Calculated properties

With r²SCAN+rVV10, we obtain for the reaction [C6H6N]* + HfCpCl3 → Cl* + [C6H6N]Hf(C5H5)Cl2 (HfCpCl3 = trichloro(cyclopentadienyl)hafnium) at a full inhibitor layer of aniline (bound by aniline → C6H6N* + ½ H2; 5.4 per nm²), less one molecule per cell, on clean (111) surface of copper (cell footprint 1.48 nm²) a partial charge of the reacting Cu atom at the transition state from Bader analysis of 0.04 e, a partial charge of the reacting N atom at the transition state from Bader analysis of -1.19 e, a partial charge of the reacting Hf atom at the transition state from Bader analysis of 2.27 e and a partial charge of the reacting Cl atom at the transition state from Bader analysis of -0.64 e.